Computed values

NbVMo2B4 [Amm2] | r2SCAN | E_form -0.70 eV per atom
CdClF [Pmn21] | r2SCAN | E_form -1.88 eV per atom
Li2SnO3 [C2/c] | r2SCAN | E_form -2.06 eV per atom
BaAg2Te2 [I4/mmm, no. 139] | HSEsol | E_form -0.92 eV per atom